Pd7Ti (space group I4/mmm, tetragonal), (100) biaxial strain, ε = -1.2% | GFN1-xTB (tight binding) | energy relative to the unstrained structure 1.748 meV per atom | ⟨σ∥⟩ (tension positive) -1.540 GPa
LiNbO3-type zinc metagermanate, +2% [11-20] uniaxial strain | r²SCAN | energy relative to the unstrained structure 3.820 meV per atom | uniaxial tensile stress (negative in compression) 6.454 GPa